Simulation summary

Compound & Space group & Functional & Cell volume per atom [Å³/atom] \\
\hline
Cu₂YS₃ & C2/m, No. 12 & DFT-r2SCAN & 19.0 \\
GaZr₂Si & P2₁/m, No. 11 & DFT-r2SCAN & 18.4 \\
InSnF7 & P21/c & DFT-r2SCAN & 13.3 \\
AuYSb₂ & P4/nmm, No. 129 & DFT-r2SCAN & 24.2 \\
Bi₃Ni₄Y₄Sb₅ & P4̄m2, No. 115 & DFT-r2SCAN & 23.0 \\
MnCs₂Cl₄F₂ & I4/mmm, No. 139 & r2SCAN+U+rVV10 & 26.3 \\
Mg3Bi & I4/mmm & DFT-r2SCAN & 24.1 \\
Ba2Cd3Bi4 & Cmce & r2SCAN+rVV10 & 31.5 \\
In₂Pd₄SrBa & P6̄m2, No. 187 & DFT-r2SCAN & 24.9 \\
Au3Zn5 & Cmmm & DFT-r2SCAN & 15.3 \\
GaZn₂Ba₄ & R3̄m, No. 166 & DFT-r2SCAN & 39.1 \\
In₃Zr₅B & P6₃/mcm, No. 193 & DFT-r2SCAN & 20.7 \\